According to LDA + Kubo-Greenwood on PBEsol geometries, Pt randomly substituted for Ni in orthorhombic nickel monosilicide (Pnma) (Ni-site fraction 6%, overall site fraction 3.1/100, no phonons, direction-averaged) (remark: not checked against measurements; the extrapolation to zero broadening is over 20% unsure) has a residual electrical resistivity of 6.9 μΩ·cm and a ρ_res/c (c = defect concentration) of 2.2 μΩ cm per % of sites.

At the HSE06 ΔSCF on r2SCAN+rVV10 geometries level, an N atom (bonded to 2 C and In, and to Zn of the surface) of intact adsorbed In(NMe2)3 on bare amorphous InGaZnO4 (coverage 0.86 per nm²) (remark: not checked against measurements; one small patch, and a learned potential made the glass) shows a core-level N 1s binding-energy shift (relative to N bonded to 2 C and In in gaseous In(NMe2)3) of 1.25 eV.

According to PBEsol ΔSCF on r2SCAN+rVV10 geometries, a surface O atom (bonded to H and Al, and to Si of the adsorbate; donating 2 H bonds to O; 0.3 Å above the adsorbate-free surface's top heavy atom) beside intact adsorbed SiH2I2 on (0001)-oriented α-Al2O3 with its surface hydroxylated to 15.3 bridging OH per nm² (0.73 nm⁻² coverage) (remark: its lab check passed, but had no case like this) has an EB(O 1s) (adsorbate-free surface E_vac = 0, calibrated to one experimental line) of 536.81 eV and an O 1s CLS relative to the substrate component of 2.47 eV.

According to transition-state theory on rev-vdW-DF2//r2SCAN+rVV10 (no better than guessing on published processes), the initial uptake of tetrakis(dimethylamido)titanium with no inhibitor on Co(0001) (clean) vs. a-SiO2 (4.1 OH nm⁻²) (partial pressure of the precursor: 10 Pa) (remark: this method missed its lab check on sticking probabilities; first steps on ideal surfaces, not a film's selectivity; one patch of a glass that a learned potential made; the slab has a lower form; this approach missed its lab check on selectivity; uptake on Co(0001) may be too high; uptake on SiO2 may be too high) has a log10 of the ratio of the uptake rate on Co(0001) to that on SiO2 at 150 °C of 0.0, a log10 of the ratio of the uptake rate on Co(0001) to that on SiO2 at 250 °C of 0.4 and a log10 of the ratio of the uptake rate on Co(0001) to that on SiO2 at 350 °C of 1.8.

According to r2SCAN+rVV10, the reaction Ru(EtCp)2 → C14H17Ru* + H* (by C-H scission; Ru(EtCp)2 = bis(ethylcyclopentadienyl)ruthenium) at a full inhibitor layer of pentanenitrile (bound by BuCN → C5H8N* + ½ H2; 2.5 per nm²) on bare Ru(0001) (1.57 nm² cell) (remark: not checked against measurements) has a reaction energy from the separated reactants to the adsorbed products of -0.37 eV.

According to r2SCAN, an O atom (bonded to 1 In, 1 Ga and 1 Zn at 1.83 to 2.11 Å) in amorphous InGaZnO_x (In/Ga/Zn molar ratio 2/1/1) (undefected host, quenched structure no. 7) (remark: such values missed their lab check; a learned potential made the glass) has a ¹⁷O quadrupole coupling C_Q (eQV_zz/h) of 2.92 MHz and an asymmetry parameter of the nuclear quadrupole interaction of 0.65.

At the r2SCAN level, Hg on the Hf site (HgHf) in monoclinic hafnium oxide (P21/c) (M_tot = 0 μ_B at q = +2, M_tot = 1 μ_B at q = +1) (remark: this method missed its lab check) shows a (+2/+1) charge transition level above the VBM of 0.35 eV and a (+2/+1) charge transition level below the CBM of 4.23 eV.

At the r2SCAN+rVV10 level, the reaction Si-O + H2 → Si-H + H-O of one molecule with one Si-O bond in CH2-bridged OSG (SiCOH) with CH2 at 25% of the bridging sites (modeled as Si32C16O48H32) (one bond chosen for a low TS, 1.63 Å long, coordination 3 O + 1 C at the attacked Si and 2 Si at the leaving O, angle at that O 127°) (remark: barely checked against measurements; the glass is a bond-switching model; probably about 0.2 eV too low, to judge by coupled cluster on molecules; the highest of 2 saddles) shows a relative TS energy ΔETS (w.r.t. the gas-phase reactant and guest-free glass) of 2.35 eV and an activation barrier ΔE‡ referenced to the molecule's most stable precursor state at the bond of 2.42 eV.